DFT results

Compound  Symmetry  Case  Theory  Remark  Result
low quartz (SiO₂)  -  complex of P substituting for Si and the O self-interstitial (P_Si–Oᵢ), in the q = -1 charge state  r2SCAN  -  Bader effective charge of an individual O atom at a distance of 0.8 Å from the defect center -1.53 e; 2-atom average of the O net atomic charge (Bader) at 1.8 Å from the defect center -1.55 e; Bader effective charge of an individual Si atom at a distance of 2.1 Å from the defect center 3.22 e; Bader effective charge of an individual O atom at a distance of 2.1 Å from the defect center -1.57 e; Bader effective charge of an individual O atom at a distance of 2.2 Å from the defect center -1.57 e; Bader effective charge of an individual Si atom at a distance of 2.9 Å from the defect center 3.23 e
clean a-InGaZnO₄ slab  -  surface O atom (bonded to H, Ga and In; level with the adsorbate-free surface's top heavy atom) beside reacted HCOOH (split into CHO2 (on In and Zn) and H (on O)), at a coverage of 0.86/nm²  r2SCAN on r2SCAN+rVV10 geometries  one small patch, and a learned potential made the glass; other products may be lower  Bader effective charge of oxygen in the ground state -1.24 e; QTAIM charge of O in the presence of the core hole, including the hole's charge -0.84 e
bare α-Al2O3(0001)  -  O atom (in C2F3O2; bonded to C; accepting an H bond from O) of reacted CF3COOH (split into C2F3O2 (on Al) and H (on O)), coverage 0.73 per nm²  r2SCAN on r2SCAN+rVV10 geometries  other products may be lower; less sure, as electrons probably drifted into a level that the hole pulls down  QTAIM charge of O in the presence of the core hole, including the hole's charge -0.68 e; adsorbate's uptake of Bader electrons in response to core ionisation (overstates the charge transfer) 0.20
gaseous sulfuryl chloride (SO2Cl2)  -  O atom (bonded to S; one of 2 alike), isolated gas-phase molecule  r2SCAN on r2SCAN+rVV10 geometries  -  Bader effective charge of oxygen in the ground state -1.23 e; QTAIM charge of O in the presence of the core hole, including the hole's charge -0.69 e
(2×2) phase of fcc-site O on Ir(111) at 1/4 ML coverage  -  O atom (bonded to C; one of 6 alike) of intact adsorbed dicobalt hexacarbonyl tert-butylacetylene, at a coverage of 0.98/nm²  r2SCAN on r2SCAN+rVV10 geometries  at best metastable, as a reacted form is lower; a charge-transfer final state, so the main line may lie higher  QTAIM charge of O in the presence of the core hole, including the hole's charge -0.72 e; adsorbate's uptake of Bader electrons in response to core ionisation (overstates the charge transfer) 0.83
wurtzite ZnO  -  Zr substituting for Zn (ZrZn), charge +2, atom: O with 1 Zr at 1.99 Å and 3 Zn at 2.08 Å, 2.0 Å from the defect  r2SCAN  -  ground-state partial charge on oxygen from Bader analysis -1.29 e; Bader charge difference Δq of O (defective minus pristine crystal) -0.02 e
hydroxylated monoclinic ZrO₂(1̄11) surface (4.5 bridging OH/nm²)  -  surface O atom (bonded to H and Zr, and to Hf of the adsorbate; 0.4 Å above the adsorbate-free surface's top heavy atom) beside the adsorbed product of the step O-H* + HfCl4 → O-HfCl3* + HCl, at a coverage of 0.75/nm²  r2SCAN on r2SCAN+rVV10 geometries  the product may have lower forms  Bader effective charge of oxygen in the ground state -1.30 e; QTAIM charge of O in the presence of the core hole, including the hole's charge -0.81 e
monoclinic HfO₂  -  O self-interstitial (Oᵢ), in the q = -2 charge state  r2SCAN  -  2-atom average of the O net atomic charge (Bader) at 2.6 Å from the defect center -1.35 e; Bader effective charge of an individual O atom at a distance of 2.7 Å from the defect center -1.29 e; Bader effective charge of an individual O atom at a distance of 2.9 Å from the defect center -1.36 e; Bader effective charge of an individual O atom at a distance of 3.0 Å from the defect center -1.36 e; Bader effective charge of an individual O atom at a distance of 3.1 Å from the defect center -1.35 e; Bader effective charge of an individual Hf atom at a distance of 3.2 Å from the defect center 2.65 e
ordered Hf₀.₅Zr₀.₅O₂  Pc, monoclinic  O self-interstitial (Oᵢ), polar orthorhombic phase, Hf and Zr in alternate (001) planes, charge 0, on the O site with 2 Zr at 2.04 to 2.16 Å and 1 Hf at 2.13 Å, atom: O with 1 O at 1.46 Å, 2 Zr at 2.08 to 2.13 Å and 1 Hf at 2.73 Å, bonded to the defect's own O  r2SCAN  -  ground-state partial charge on oxygen from Bader analysis -0.71 e; Bader charge difference Δq of O (defective minus pristine crystal) 0.61 e
sandwich of non-crystalline SiO₂ between tungsten (110) slabs enriched in oxygen by 1.8 atoms per nm²  -  O atom (bonded to 1 Si at 1.64 Å and 2 W at 2.18 Å; 1.7 Å into the amorphous SiO2 from the electrode's outer plane) in a stack  r2SCAN  one small model of the interface; the stack has a lower, rebuilt form  Bader atomic charge Q_B(O) in the electronic ground state -1.47 e; on-site electron population difference, core-hole state minus ground state, in bands within ~1 eV of E_F -0.03